## MoYO3 (space group Pnma, orthorhombic)
r²SCAN+U+rVV10 results
ρ_calc: 6.31 g cm⁻³
formation energy with respect to competing phases: -34 meV per atom

## InLuO3 (space group P63cm, hexagonal)
r2SCAN results
ρ_calc: 8.26 g cm⁻³
formation energy with respect to competing phases: 28 meV per atom
E_coh per atom: 5.84 eV/atom
expt.: density = 8.3 g/cm³

## AlTa2O6 (space group P42/mnm)
r2SCAN results
ρ_calc: 8.36 g cm⁻³
formation energy with respect to competing phases: 34 meV per atom
E_coh per atom: 7.13 eV/atom

## LaGaSe2 (space group Pm)
r²SCAN+rVV10 results
ρ_calc: 6.19 g cm⁻³
formation energy with respect to competing phases: 28 meV per atom
E_coh per atom: 4.78 eV/atom

## AlTi3O (space group Cmcm, orthorhombic)
r2SCAN results
ρ_calc: 4.53 g cm⁻³
formation energy with respect to competing phases: 2 meV per atom
E_coh per atom: 5.47 eV/atom
electronic DOS g(EF): 0.57 per eV per atom

## Ca2Sn3O8 (space group C2/m)
r2SCAN results
ρ_calc: 5.20 g cm⁻³
formation energy with respect to competing phases: 17 meV per atom
E_coh per atom: 5.16 eV/atom

## ScMgCsSe3 (space group Cmcm, orthorhombic)
r2SCAN results
ρ_calc: 4.11 g cm⁻³
formation energy with respect to competing phases: 26 meV per atom
E_coh per atom: 4.05 eV/atom

## Mg2ZnTe3 (space group Imm2)
r²SCAN+rVV10 results
ρ_calc: 4.35 g cm⁻³
formation energy with respect to competing phases: 15 meV per atom
E_coh per atom: 2.99 eV/atom